Calculated properties

Crystal & System & Method & Remark & Result \\
\hline
bixbyite In2O3 & complex formed by an O interstitial and an O interstitial, net charge 0 e & r2SCAN meta-GGA & such values missed their lab check & initial-state O 1s core-level binding-energy shift relative to the perfect crystal, averaged over 2 atoms 1.4 Å from the defect center 1.10 eV; initial-state O 1s BE shift vs. pristine bulk (one atom, 1.7 Å from defect center) 1.75 eV; initial-state O 1s BE shift vs. pristine bulk (one atom, 2.1 Å from defect center) 1.78 eV; initial-state O 1s BE shift vs. pristine bulk (one atom, 2.5 Å from defect center) 0.00 eV; initial-state O 1s BE shift vs. pristine bulk (one atom, 2.7 Å from defect center) -0.10 eV; initial-state O 1s BE shift vs. pristine bulk (one atom, 3.1 Å from defect center) -0.01 eV \\
bare Si(001)-(2×1) surface, biaxial strain +3.0% & reaction Ge (second layer) + Si (top layer) → Ge (top layer) + Si (second layer) (direct exchange between the top two layers; the two bonded atoms swap places directly, with no adatom or vacancy to help), periodic surface cell, 2.51 nm² & HSE06-D3(BJ)//r²SCAN+rVV10 & not checked against measurements; a bare dimer is flat rather than buckled in some state; on this stretched face a flat dimer may be lower; other bonds change too & net energy change on reaction, ΔE -0.27 eV \\
the gas-phase dissociative electron attachment e⁻ + WF6(NMe3) → WF5(NMe3) + F⁻ & - & ωB97M-V//ωB97X-D3(BJ) & not checked against measurements & thermodynamic threshold (T = 0 K) 0.32 eV \\
SiO2 (amorphous) & reaction Si-O + H2S → Si-SH + H-O of one molecule with one Si-O bond, at one typical 1.62 Å bond of the attacked SiO4 unit, leaving O shared by 2 Si with a bond angle of 128°, product-state values & r²SCAN+rVV10 & a learned potential made the glass & Bader charge on the attacked Si atom 3.13 e; Bader effective charge of the departing O atom -1.47 e; QTAIM charge of the molecule's S atom -0.68 e; Bader charge of the transferred hydrogen 0.66 e \\